Simulation summary

## baddeleyite-type hafnium oxide, Al-on-Hf substitution, M_tot = 2 μ_B at q = +1, M_tot = 1 μ_B at q = 0
HISS results
remark: the same atoms are lower as another defect; such values missed their lab check
vertical emission energy for radiative capture of an electron by the defect in charge state +1: 4.22 eV